Simulation summary

At the DFT (r2SCAN) level, a Ga atom (bonded to 4 O at 1.78 to 1.91 Å) in a-In-Ga-O (cation ratio In:Ga = 2:1) (sample 7, generated by quenching, no defect introduced) (remark: such values missed their lab check; a learned potential made the glass) shows a ⁷¹Ga quadrupolar coupling constant C_Q of -23.5 MHz and an EFG asymmetry parameter η of 0.63. According to DFT (r2SCAN), a Ga atom (bonded to 5 O; 3.75 Å from the defect) at interstitial H (charge -1; as a hydroxyl; nearest metals Ga at 2.2 Å, Ga at 2.4 Å, In at 2.7 Å, In at 3.0 Å and Ga at 3.2 Å) in a-In-Ga-O (cation ratio In:Ga = 1:5) (remark: such values missed their lab check; a learned potential made the glass; metals trap two of the electrons, and in HSE06 such forms are almost never as stable as charge +1; includes a lasting rearrangement of the glass) has a ⁷¹Ga quadrupolar coupling constant C_Q of 17.6 MHz and an EFG asymmetry parameter η of 0.24. At the LAK on r²SCAN geometries level, a Ga atom (bonded to 4 O; 3.38 Å from the defect) at interstitial H (charge +1; as a hydroxyl; nearest metals Ga at 2.3 Å, Ga at 2.3 Å, Ga at 2.5 Å, Ga at 3.3 Å and Ga at 3.3 Å) in a-Ga-Zn-O (cation ratio Ga:Zn = 5:1) (remark: such values missed their lab check; a learned potential made the glass) shows a ⁷¹Ga quadrupolar coupling constant C_Q of 19.0 MHz. At the LAK on r²SCAN geometries level, a Ga atom (with a share of the trapped electrons; neighbours O at 1.90, 1.90 and 1.92 Å; nearest metal Zn at 2.34 Å; 1.37 Å from the defect) at an O vacancy (charge 0; the missing O was bonded to 2 Ga and 1 Zn; nearest metals Ga at 1.4 Å, Zn at 1.9 Å, Ga at 2.0 Å, Ga at 3.3 Å and Ga at 3.4 Å) in amorphous Ga-Zn oxide (Ga:Zn = 1:1) (remark: such values missed their lab check; a learned potential made the glass) shows a ⁷¹Ga quadrupolar coupling constant C_Q of -18.3 MHz and an EFG asymmetry parameter η of 0.65. At the LAK on r²SCAN geometries level, a Ga atom (bonded to 5 O; to 4 O without the defect; 2.54 Å from the defect) at interstitial H (charge +1; as a hydroxyl; nearest metals Ga at 2.2 Å, Ga at 2.4 Å, Ga at 2.5 Å, In at 2.9 Å and Ga at 3.3 Å) in amorphous In-Ga oxide (In:Ga = 1:2) (remark: such values missed their lab check; a learned potential made the glass) shows a ⁷¹Ga quadrupolar coupling constant C_Q of -15.5 MHz. At the HSE06 on r²SCAN geometries level, a Ga atom (bonded to 4 O; 3.81 Å from the defect) at an O vacancy holding one H (charge +1; as H on metal; the missing O was bonded to 3 Ga; nearest metals Ga at 1.9 Å, Ga at 2.0 Å, Ga at 2.4 Å, Ga at 2.8 Å and Ga at 3.6 Å) in amorphous Ga$_{2}$O$_{3}$ (remark: such values missed their lab check; a learned potential made the glass) shows a ⁷¹Ga quadrupolar coupling constant C_Q of 29.0 MHz. At the LAK on r²SCAN geometries level, a Ga atom (neighbours O at 1.84, 1.86 and 1.87 Å; H at 1.62 Å; nearest metal Zn at 3.04 Å; 1.62 Å from the defect) at an O vacancy holding one H (charge -1; as H on metal; the missing O was bonded to 2 Ga and 1 Zn; nearest metals Ga at 1.6 Å, Zn at 2.0 Å, Ga at 2.9 Å, Zn at 3.0 Å and Zn at 3.3 Å) in a-Ga-Zn-O (cation ratio Ga:Zn = 1:5) (remark: such values missed their lab check; a learned potential made the glass; metals trap two of the electrons, and in HSE06 such forms are almost never as stable as charge +1; the sign means little, as η is near 1) shows a ⁷¹Ga quadrupolar coupling constant C_Q of -9.1 MHz and an EFG asymmetry parameter η of 0.92. At the HSE06 on r²SCAN geometries level, a Ga atom (bonded to 4 O; 3.00 Å from the defect) at interstitial H (charge -1; as H on metal; nearest metals Zn at 1.6 Å, In at 1.9 Å, Ga at 2.5 Å, Ga at 3.0 Å and Ga at 3.4 Å) in amorphous oxide with a metal composition of In:Ga:Zn = 1:1:2 (remark: such values missed their lab check; a learned potential made the glass; usually not the lowest form at this charge; includes a lasting rearrangement of the glass) shows a ⁷¹Ga quadrupolar coupling constant C_Q of 14.6 MHz. At the DFT (r2SCAN) level, a Ga atom (bonded to 5 O at 1.90 to 2.04 Å) in amorphous oxide with a metal composition of In:Ga:Zn = 2:1:2 (sample 7, generated by quenching, no defect introduced) (remark: such values missed their lab check; a learned potential made the glass) shows a ⁷¹Ga quadrupolar coupling constant C_Q of 16.7 MHz and an EFG asymmetry parameter η of 0.67. At the LAK on r²SCAN geometries level, a Ga atom (bonded to 4 O; to 5 O without the defect; 3.49 Å from the defect) at an O vacancy (charge +2; the missing O was bonded to 2 In and 2 Ga; nearest metals Ga at 2.1 Å, In at 2.3 Å, Ga at 2.4 Å, In at 2.7 Å and Ga at 3.3 Å) in amorphous oxide with a metal composition of In:Ga:Zn = 2:3:1 (remark: such values missed their lab check; a learned potential made the glass) shows a ⁷¹Ga quadrupolar coupling constant C_Q of -12.0 MHz. According to LAK on r²SCAN geometries, a Ga atom (neighbours O at 1.84, 1.86 and 1.89 Å; H at 1.56 Å; nearest metal Ga at 2.78 Å; 1.56 Å from the defect) at an O vacancy holding one H (charge -1; as H on metal; the missing O was bonded to 3 Ga; nearest metals Ga at 1.2 Å, Ga at 1.8 Å, Ga at 2.8 Å, Ga at 2.9 Å and Zn at 3.5 Å) in a-Ga-Zn-O (cation ratio Ga:Zn = 2:1) (remark: such values missed their lab check; a learned potential made the glass; metals trap two of the electrons) has a ⁷¹Ga quadrupolar coupling constant C_Q of 24.9 MHz and an EFG asymmetry parameter η of 0.62. At the DFT (r2SCAN) level, a Ga atom (bonded to 4 O; 3.55 Å from the defect) at an O vacancy (charge 0; the missing O was bonded to 1 In and 2 Ga; nearest metals Ga at 1.3 Å, In at 1.9 Å, Ga at 2.0 Å, Zn at 3.3 Å and Ga at 3.4 Å) in amorphous oxide with a metal composition of In:Ga:Zn = 1:4:1 (remark: such values missed their lab check; a learned potential made the glass) shows a ⁷¹Ga quadrupolar coupling constant C_Q of -16.8 MHz and an EFG asymmetry parameter η of 0.36. At the DFT (r2SCAN) level, a Ga atom (bonded to 4 O; 2.28 Å from the defect) at interstitial H (charge +1; as a hydroxyl; nearest metals Ga at 2.3 Å, Ga at 2.5 Å, In at 2.7 Å, In at 2.8 Å and Ga at 3.3 Å) in a-In-Ga-O (cation ratio In:Ga = 1:1) (remark: such values missed their lab check; a learned potential made the glass; includes a lasting rearrangement of the glass) shows a ⁷¹Ga quadrupolar coupling constant C_Q of -19.4 MHz and an EFG asymmetry parameter η of 0.31. At the HSE06 on r²SCAN geometries level, a Ga atom (bonded to 5 O; to 4 O without the defect; 3.54 Å from the defect) at interstitial H (charge -1; as H on metal; nearest metals Ga at 1.6 Å, Zn at 2.3 Å, Zn at 2.4 Å, Ga at 2.7 Å and Zn at 3.1 Å) in amorphous oxide with a metal composition of In:Ga:Zn = 1:3:2 (remark: such values missed their lab check; a learned potential made the glass; usually not the lowest form at this charge) shows a ⁷¹Ga quadrupolar coupling constant C_Q of -13.0 MHz. According to DFT (r2SCAN), a Ga atom (bonded to 4 O; to 5 O without the defect; 2.28 Å from the defect) at an O vacancy (charge 0; the missing O was bonded to 2 Ga and 1 Zn; nearest metals Zn at 1.6 Å, Ga at 1.7 Å, Ga at 2.3 Å, Ga at 2.8 Å and Zn at 3.7 Å) in amorphous oxide with a metal composition of In:Ga:Zn = 1:2:1 (remark: such values missed their lab check; a learned potential made the glass) has a ⁷¹Ga quadrupolar coupling constant C_Q of 21.9 MHz and an EFG asymmetry parameter η of 0.19. According to DFT (r2SCAN), a Ga atom (bonded to 4 O; 3.74 Å from the defect) at interstitial H (charge -1; as a hydroxyl; nearest metals In at 2.5 Å, In at 2.5 Å, In at 2.6 Å, In at 2.8 Å and In at 3.2 Å) in amorphous In-Ga oxide (In:Ga = 3:1) (remark: such values missed their lab check; a learned potential made the glass; metals trap two of the electrons, and in HSE06 such forms are almost never as stable as charge +1; includes a lasting rearrangement of the glass) has a ⁷¹Ga quadrupolar coupling constant C_Q of -17.2 MHz and an EFG asymmetry parameter η of 0.43. According to HSE06 on r²SCAN geometries, a Ga atom (bonded to 5 O; 3.23 Å from the defect) at an O vacancy with one H 3.6 Å away (charge -1; as H on metal; the missing O was bonded to 3 In and 1 Ga; the metals nearest to the vacant site are Zn at 1.5 Å, Ga at 1.6 Å, In at 2.5 Å, Zn at 2.8 Å and Zn at 3.5 Å) in amorphous In-Ga-Zn oxide (In:Ga:Zn = 3:1:2) (remark: such values missed their lab check; a learned potential made the glass; it may ionize in a larger cell; metals trap two of the electrons, and in HSE06 such forms are almost never as stable as charge +1) has a ⁷¹Ga quadrupolar coupling constant C_Q of 26.5 MHz.